DFT results

Formula, Space group, Functional, Formation energy [eV/atom]
cubic IrMoTa2, No. 225, r2SCAN, -0.44